Calculated properties

Within ωB97X-D3(BJ), gaseous CuCp(OH2) (name: aqua(cyclopentadienyl)copper) is found to have a shortest center-to-ligand Cu-C distance of 2.210 Å, a longest Cu–C distance from the central atom to a ligand of 2.224 Å, a Cu–O distance of 2.026 Å and a Cp–Cu–O bond angle of 178 °.